formula  space group  system  method  density of states within about 0.4 eV of the Fermi level [states/eV per atom]
orthorhombic ordered TiGa0.75Al0.25  Pmmm  Ga-site Pb (site 1 of 3), 1 in 12  DFT-PBEsol  0.746
rhombohedral C1 Ge1 Si2  R3m  Ge-site P, 14.3% P  DFT-PBEsol  0.181